Computed values

polar orthorhombic (Pca21) ZrO2 with Y on 3.12% of the cation sites, Ga on 3.12% of the cation sites and compensating vacancies on 1.56% of the O sites (stress-free, one quasi-random Zr30YGaO63 cell, uniform polarization reversal with oxygen crossing the cation planes, through Pbcm) was studied in r²SCAN (remark: the same calculation in r2SCAN+rVV10 missed its lab check; real films switch at far lower fields), where its intrinsic coercive field for forward switching, from the steepest slope of the energy path equals 13.9 MV/cm and its intrinsic E_c from the steepest slope of the path (backward) equals 13.5 MV/cm.
Within HSE06 on r²SCAN geometries, a Zn atom (bonded to 3 O; to 4 O without the defect; 2.83 Å from the defect) at an O vacancy holding two H (charge +2; as one H on metal and a hydroxyl; the missing O was bonded to 1 In and 3 Zn; nearest metals Zn at 1.9 Å, Zn at 2.2 Å, In at 2.3 Å, Zn at 2.8 Å and Zn at 3.1 Å) in amorphous In-Zn oxide (In:Zn = 1:5) (remark: such values missed their lab check; a learned potential made the glass) is found to have a ⁶⁷Zn quadrupolar coupling constant C_Q of 46.9 MHz.
Within r²SCAN with HSE06 band edges, germanium-site cerium in zincblende GeSi (Δμ_Ce = 0 eV, Δμ_Ge = 0 eV, relative to the elemental phases) (remark: not converged with the cell's size; not checked against measurements) is found to have a ΔE_f(q = +2) with the Fermi energy at the VBM of 2.45 eV, a ΔE_f(q = +1) with the Fermi energy at the VBM of 2.05 eV, a ΔE_f(q = 0) with the Fermi energy at the VBM of 2.45 eV, a ΔE_f(q = -1) with the Fermi energy at the VBM of 2.89 eV, a ΔE_f(q = -2) with the Fermi energy at the VBM of 4.36 eV and a defect formation energy with E_F halfway between the VBM and CBM of 2.35 eV.
gaseous SiF3(O2CH)⁺ (doublet, cation of: trifluoro(formato)silane) was studied in ωB97X-D3(BJ), where its charge on the Si atom from Hirshfeld population analysis (HPA) equals 0.79 e, its least positive Hirshfeld charge at a single F center equals -0.13 e, its highest Hirshfeld charge on any F atom equals -0.12 e, its Hirshfeld charge on the formato ligand equals 0.58 e, its Si Hirshfeld spin population equals 0.01 and its least positive Hirshfeld spin population of any fluorine atom equals 0.00.
Within ωB97M-V//ωB97X-D3(BJ), the gas-phase dissociation CoCp(PH3) → CoCp + PH3 (remark: not checked against measurements) is found to have a D_0 of 1.42 eV.
wurtzite GaN with 16.7% Mg and 16.7% Zr on the cation sublattice (zero external stress, random alloy modelled by one Ga32Mg8Zr8N48 SQS) was studied in r²SCAN+rVV10, where its effective coordination number of nitrogen equals 3.9 and its d_mean(N), bond length equals 1.988 Å.
Within r²SCAN+rVV10 in VASP, SiMe3(NMe2) adsorbed on α-quartz SiO2(0001) with 9.7 geminal silanols per nm² (not dissociated, surface concentration 0.70E14 cm-2) (remark: this method missed its lab check) is found to have an E_ad (negative values indicate attraction to the surface) of -0.82 eV.
Within HISS, Sb incorporated on the Al sublattice (SbAl) in alpha-Al2O3 (M_tot = 1 μ_B at q = +1, M_tot = 0 μ_B at q = 0) (remark: one charge is never the lowest (negative U); such barriers missed their lab check, and real ones can be far lower) is found to have a ΔE_b for electron capture, q = +1 (classical, from potential energy curves along the configuration coordinate) of 1.23 eV, a Marcus barrier for electron capture in charge state +1 of 1.41 eV, a classical h⁺ capture barrier (CCD curve crossing, q_initial = 0) of 2.17 eV and a Marcus hole-capture barrier, q = 0 of 1.49 eV.
Within RPBE, an Ni(110) substrate with a pseudomorphic V coating (remark: the same calculation in r2SCAN+rVV10 missed its lab check on wetting) is found to have an energy cost per film atom of growing monolayer 1 from strain-free bulk metal (negative when wetting is favoured) of 0.08 eV, a Δγ = (E_ML/sub − E_sub − N E_bulk)/A of 0.15 J/m2, an average energy per atom to desorb the whole first monolayer as free atoms of 4.75 eV and an energy of the substrate-capped first monolayer relative to the uncapped overlayer, per film atom of -0.47 eV.
The etch step (*Si)GeHF2 → *SiH + GeF2(g) (GeF2 leaving) on Si(111) with every top Si atom bearing a single H (1.15 nm² slab cell) was studied in transition-state theory on RPBE//r²SCAN+rVV10 (remark: r2SCAN+rVV10 missed its lab check on barriers), where its log10 k for crossing the barrier at 25 °C (k in s⁻¹) equals -15.5, its log10 k for crossing the barrier at 250 °C (k in s⁻¹) equals -3.3 and its log10 k for crossing the barrier at 600 °C (k in s⁻¹) equals 3.2.
Within scalar-relativistic r²SCAN, a single gas-phase pair of neutral K and La atoms (lowest state found, referenced to the free atoms) (remark: not checked against measurements; r2SCAN's free La atom has a configuration that isn't the lowest in CCSD(T)) is found to have an E_int at R = 2.8 Å of 0.021 eV and an E_int at R = 3 Å of -0.247 eV.
Within LDA, perovskite BaSnO3 ((001) film at -2% biaxial strain, space group I4/mcm, pseudocubic axes a ≤ b, single domain at 0 K and fixed strain) (remark: not checked against measurements) is found to have a large-signal ε_r (E ⊥ film plane, ±1 MV/cm) of 20.8, a change in out-of-plane polarization from 0 to 1 MV/cm of 1.75 μC cm⁻² and an out-of-plane W_st at 1 MV/cm of 0.87 J/cm³.
Within r²SCAN, the 18 Zn atoms in amorphous In-Ga-Zn-O (In:Ga:Zn = 2:1:1) (non-defective cell, melt-quench realization 7) (remark: such values missed their lab check; a learned potential made the glass) is found to have an absolute zinc-67 quadrupolar coupling C_Q averaged over all zinc atoms of 26.0 MHz, a mean zinc-67 quadrupolar coupling magnitude C_Q for the 14 atoms with 4 oxygen nearest neighbours of 24.1 MHz and a mean zinc-67 quadrupolar coupling magnitude C_Q for the 3 atoms with 5 oxygen nearest neighbours of 26.4 MHz.
the gas-phase dissociation BCl(NEtMe)⁻ → BCl + NEtMe⁻ was studied in ωB97M-V//ωB97X-D3(BJ) (remark: not checked against measurements), where its dissociation energy at 0 K equals 3.61 eV.
GaN in the B4 (wurtzite) structure (stress-free, single domain) was studied in PBEsol, where its stiffness matrix element C11 equals 344 GPa, its stiffness matrix element C12 equals 128 GPa, its stiffness matrix element C13 equals 93 GPa, its stiffness matrix element C33 equals 382 GPa and its stiffness matrix element C44 equals 91 GPa.
atomic Cl adsorbed on Si-terminated tetragonal WSi2(112) was studied in optB88-vdW//rev-vdW-DF2 (remark: the same calculation in rev-vdW-DF2 missed its lab check on binding energies), where its adsorption Gibbs free energy ΔG_ads(T, p) at T = 200 °C and p = 10 Pa, harmonic approximation equals -2.82 eV, its adsorption Gibbs free energy ΔG_ads(T, p) at T = 300 °C and p = 10 Pa, harmonic approximation equals -2.62 eV and its adsorption Gibbs free energy ΔG_ads(T, p) at T = 400 °C and p = 10 Pa, harmonic approximation equals -2.42 eV.
Within transition-state theory on rev-vdW-DF2//r²SCAN+rVV10, MoO2Br2 adsorbed on clean (100) surface of TiN (cell footprint 1.16 nm², gas pressure set to 10 Pa) (remark: not checked against measurements) is found to have a common logarithm of the fraction of sites occupied by the intact molecule at equilibrium at 250 °C, disregarding reactions of 0.0.
Si(ads) on the Al-terminated (100) face of RuAl (Si coverage 1.4 atoms/nm², lowest-energy site) was studied in BEEF-vdW on rescaled rev-vdW-DF2 geometries (remark: the same calculation in rev-vdW-DF2 missed its lab check on pure metals), where its adsorption energy (Si taken from solid Si, negative if exothermic) equals 0.09 eV.
Within HSE06 + Boltzmann transport with a constant mean free path, CaNi2As2 (space group No. 139) (after r2SCAN structural relaxation) (remark: the same calculation in r2SCAN missed its lab check) is found to have a low-field ordinary Hall constant at 295 K for a field applied along the a direction (positive if hole-like) of 1.49 ×10⁻¹⁰ m³/C, an ordinary Hall resistivity per unit field ρ_H/B at 295 K for weak B along c (negative for electron-like conduction) of -0.426 ×10⁻¹⁰ m³/C and a directional mean of the ordinary Hall coefficient for ω_cτ ≪ 1 at 295 K (R_H < 0 for electrons) of 0.850 ×10⁻¹⁰ m³/C.
Within r²SCAN, the asymmetric 52.2° grain boundary (5 -11 3)/(-5 -9 7) (Σ31) in fluorite NiSi2 is found to have a largest-hole radius (distance to nearest atomic nucleus) of 2.42 Å.
Mn single atom + V_S(top) in free-standing 1T-ZrS2 monolayer (at the site where it settles coming from above) was studied in r²SCAN+rVV10, where its Bader charge on the Mn atom equals 0.49 e, its shortest manganese–sulfur distance equals 2.38 Å and its shortest manganese–zirconium distance equals 2.97 Å.
SiO2-capped fcc Al(100) with a thin, melt-quenched cap (areal atomic density of layer 40 nm⁻², 2 samples averaged, 128 Å² periodic surface cell) was studied in r²SCAN (remark: not checked against measurements; a learned potential made the layer), where its k∥-conserving fraction of electron reflection equals 0.27 and its proportion of electrons scattered into another band on reflection equals 0.11.
Within B2GP-PLYP-D3(BJ)//ωB97X-D3(BJ), the gas-phase dissociative electron attachment e⁻ + Ir(O)H2 → Ir(O)H⁻ + H (remark: not checked against measurements) is found to have a thermodynamic threshold (T = 0 K) of 0.80 eV.
Within B2GP-PLYP-D3(BJ)//ωB97X-D3(BJ), the gas-phase ion-pair formation e⁻ + SnMe3(OSiH3) → SnMe2(OSiH3)⁺ + CH3⁻ + e⁻ (remark: not checked against measurements) is found to have a thermodynamic threshold (T = 0 K) of 9.61 eV.
Within RPBE on rescaled rev-vdW-DF2 geometries, inward diffusion of B at the Mo(110) surface (1.8 B atoms/nm², from its most stable site up to 2.15 Å deep to that 2.15 to 4.3 Å deep) (remark: not checked against measurements) is found to have an overall activation energy (no ZPE) of 1.74 eV.
the O-site N dopant in a-InGaZnO4 (charge +1, as N bonded to an O, with O bonded to In at 2.15 Å, In at 2.24 Å, and N bonded to Ga at 1.92 Å, Ga at 1.94 Å, Zn at 2.03 Å) was studied in r²SCAN (remark: a learned potential made the glass), where its O–N distance equals 1.496 Å, its maximum harmonic wavenumber ν̃_max of the defect atoms, host held fixed equals 843 cm^-1, its net charge on that O (Bader partitioning) equals -0.83 e and its net charge on that N (Bader partitioning) equals -0.97 e.
gaseous TeOCl (name: chlorooxotellurium) was studied in ωB97X-D3(BJ), where its zero-point energy equals 0.091 eV.
Within PBEsol ΔSCF on r²SCAN+rVV10 geometries, a C atom (bonded to 2 H and 2 C; C-C 1.52 Å) of intact adsorbed BuSH on clean Rh(111) surface (θ = 1.01 nm⁻²) (remark: not checked against measurements; at best metastable, as a reacted form is lower) is found to have a core-level C 1s binding-energy shift (relative to C bonded to 2 H and 2 C in gaseous BuSH, 1.52 and 1.53 Å from its heavy neighbours, after adding the adsorbate-free surface's work function) of -0.97 eV.
Within r²SCAN+rVV10, the reaction MoCl5 → MoCl4* + Cl* at a full inhibitor layer of tris(dimethylamino)(methyl)silane (bound by SiMe(NMe2)3 → SiC5H15N2* + C2H6N*; 1.3 per nm²) on clean W(110) surface (in-plane cell area 1.48 nm²) (remark: not checked against measurements; the inhibitors move aside, over an unknown barrier) is found to have an E_TS relative to the separated reactants of -3.14 eV, an activation barrier from the adsorbed state of 0.31 eV, a TS energy on the inhibited surface relative to that on the uninhibited surface, each at its best site of 3.62 eV and a reaction energy before product desorption, relative to the separated reactants of -3.19 eV.
the gas-phase dissociative ionization e⁻ + CoCl2Br → CoCl2⁺ + Br + 2 e⁻ was studied in PBE0-D3(BJ)//ωB97X-D3(BJ) (remark: not checked against measurements), where its thermodynamic threshold (T = 0 K) equals 11.81 eV.
Within r²SCAN, an O atom (bonded to 1 In, 1 Ga and 1 Zn; 2.86 Å from the defect) at an O vacancy holding one H (charge +1; as H on metal; the missing O was bonded to 1 In, 1 Ga and 2 Zn; nearest metals Zn at 2.0 Å, Zn at 2.0 Å, In at 2.5 Å, Ga at 2.9 Å and Ga at 3.2 Å) in amorphous In-Ga-Zn-O (In:Ga:Zn = 3:1:2) (remark: such values missed their lab check; a learned potential made the glass) is found to have a ¹⁷O quadrupole coupling C_Q (eQV_zz/h) of 5.28 MHz and an asymmetry η_Q of the quadrupole coupling tensor of 0.57.
the aqueous-phase scission of the Si-O linkage by HF in the Si(CH3)(OH)2-OH cluster representing a low-κ SiCOH dielectric (3 extra explicit H2O, [etchant] = 1 M, associative pathway) was studied in PBE0-D3(BJ)/SMD//B3LYP-D4 (remark: this method missed its lab check), where its reactant-complex free energy at 25 °C, referenced to the free reactants equals 13.3 kJ/mol, its ΔG_TS1 referenced to the separate reactants (Si–F bond making and H transfer, T = 25 °C) equals 74.7 kJ/mol, its relative free energy ΔG of the adduct IM1 at 25 °C (separated reactants taken as zero) equals 66.7 kJ/mol, its Gibbs energy ΔG of the 2nd intermediate (addition complex) relative to the infinitely separated reactants at 25 °C equals 34.8 kJ/mol, its ΔG(INT3, adduct) vs. separated reactants at 25 °C equals 34.7 kJ/mol and its relative free energy of the product complex (PC) at 25 °C, with the sum of the isolated reactants set to zero equals -6.3 kJ/mol.